Simulation summary

compound & space group & case & method & result \\
\hline
Cs2Cu2P6O18·8H2O & P-1 & - & r2SCAN+U & mean net atomic charge of Cs from Bader analysis 0.93 e; mean net atomic charge of Cu from Bader analysis 1.35 e; mean net atomic charge of H from Bader analysis 0.64 e; mean net atomic charge of P from Bader analysis 3.86 e; mean net atomic charge of O from Bader analysis -1.46 e \\
In4GeS4 & Pa-3 & - & r2SCAN & CBM effective mass 0.18 m_e \\
LaCu & Pnma & - & r2SCAN & La 5d contribution to N(EF) in states per eV per La atom 0.84; La 4f contribution to N(EF) in states per eV per La atom 0.076; Cu 3d contribution to N(EF) in states per eV per Cu atom 0.061 \\
MgPdZn4 & F-43m & - & r2SCAN & unscreened plasma energy of the conduction electrons 3.99 eV; first (lowest) plasmon energy 13.04 eV; interband absorption onset energy 0.49 eV; absorptance averaged over the solar spectrum in the opaque limit 40 %; VLT (10 nm film) 13 %; absorptive part ε2 of the interband dielectric function averaged from 800 to 2500 nm 30 \\
MnPtCuZn & F-43m & - & r2SCAN & V/N 13.7 Å³/atom \\
LiTl4Np3Te8 & R-3m & - & r2SCAN+rVV10 & shortest Np–Te bond length 3.09 Å; shortest Li–Te bond length 3.10 Å; shortest Tl–Te bond length 3.40 Å \\
C12H6F2N2O4Zn & Fdd2 & - & r2SCAN+rVV10 shifted to the HSE06 gap & long-wavelength index of refraction 1.71; high-frequency dielectric constant 2.94; optical constant n at 589 nm 1.75; long-wavelength Δn 0.199; Δn(589 nm) 0.214; Abbe's number 29 \\
12R-Ba4CeMn3O12 & - & - & r2SCAN+U & number of electrons in occupied 5p states per Ba atom 5.9; VBM-referenced center of mass of the occupied Ba 5p partial DOS -10.71 eV; number of electrons in occupied 5d states per Ce atom 1.7; VBM-referenced center of mass of the occupied Ce 5d partial DOS -2.79 eV; number of electrons in occupied 4f states per Ce atom 0.9; VBM-referenced center of mass of the occupied Ce 4f partial DOS -1.45 eV \\
ordered Pt3In0.5Ga0.5 & P4/mmm & - & r2SCAN & absorptive part ε2 of the interband dielectric function averaged from 800 to 2500 nm 26 \\
Sc8CoGa3 & P6_3mc & - & r2SCAN & E_f -0.50 eV per atom \\
CaY2Zn4Si4 & Immm & - & r2SCAN & absorptive part ε2 of the interband dielectric function averaged from 800 to 2500 nm 20 \\
Li2Cu2(SO4)3 & C2/c & - & r2SCAN+U & electric field gradient (EFG) Vzz at lithium nuclei 0.067 ×10²¹ V/m²; quadrupole asymmetry parameter for lithium 0.91; unsigned quadrupole coupling constant (QCC) of Li 0.065 MHz; highest nuclear quadrupole resonance frequency of lithium 0.037 MHz; electric field gradient (EFG) Vzz at copper nuclei -23.0 ×10²¹ V/m²; quadrupole asymmetry parameter for copper 0.18 \\
KMnSbI6 & P312 & recoil-free γ-ray resonance absorption by antimony-121 & r2SCAN+rVV10 & Sb isomer shift relative to InSb -8.53 mm/s; antimony nuclear quadrupole coupling e²Qq 0.13 mm/s; electric field gradient (EFG) Vzz at antimony nuclei -0.31 ×10²¹ V/m²; quadrupole asymmetry parameter for antimony 0.06 \\
Zr3Ni3Ga8 & C2/m & - & r2SCAN & density of states at the Fermi energy 0.59 per eV per atom \\
half-Heusler TbNiSb & - & - & r2SCAN & me* (DOS) 2.8 m_e; effective density of states in the conduction band at 300 K 1.2e+20 cm^-3; energy separation to the next conduction band 2.35 eV; mh* 0.33 m_e; density-of-states mass md* for holes 1.0 m_e; Nv at 300 K 2.6e+19 cm^-3 \\
Ba2Au3In4Sn & P-4m2 & - & r2SCAN & density 8.85 g/cm3 \\
Ca2ScPd4Sn3 & P-4m2 & - & r2SCAN & number of electrons in occupied 3d states per Sc atom 1.7; centre of gravity of the occupied Sc 3d states with respect to the Fermi energy -2.08 eV; number of electrons in occupied 4d states per Pd atom 9.4; centre of gravity of the occupied Pd 4d states with respect to the Fermi energy -3.38 eV; number of electrons in occupied 5s states per Sn atom 1.5; centre of gravity of the occupied Sn 5s states with respect to the Fermi energy -7.71 eV \\
La6CoNiAg2 & R-3 & - & r2SCAN & C15 -1.1 GPa \\
Sr2Br3Cl & C2/m & - & r2SCAN+rVV10 & number of electrons in occupied 4p states per Br atom 5.8; VBM-referenced center of mass of the occupied Br 4p partial DOS -0.97 eV; number of electrons in occupied 3p states per Cl atom 5.8; VBM-referenced center of mass of the occupied Cl 3p partial DOS -2.17 eV \\
Tl2Ag2ZrSe4 & C2/m & - & r2SCAN+rVV10 & V/N 24.8 Å³/atom \\
Hf3Zr4TiN8 & R-3m & - & r2SCAN & interband part of Im ε(ω) at a photon energy of 3 eV 1.1; interband part of Im ε(ω) at a photon energy of 5 eV 4.1 \\
Li3PuCl7 & Cm & - & HSE06 & calculated Eg^dir 2.30 eV \\
SrMgRhZn2 & P4/mmm & - & r2SCAN & interband part of Im ε(ω) at a photon energy of 0.5 eV 4.5; interband part of Im ε(ω) at a photon energy of 0.75 eV 4.3; interband part of Im ε(ω) at a photon energy of 1 eV 9.6; interband part of Im ε(ω) at a photon energy of 1.25 eV 7.4; interband part of Im ε(ω) at a photon energy of 1.5 eV 6.4; interband part of Im ε(ω) at a photon energy of 2 eV 10 \\
CrMnAl24 & C2/m & - & r2SCAN & average Bader volume of Cr 19.1 Å³; average Bader volume of Mn 20.7 Å³; average Bader volume of Al 15.6 Å³ \\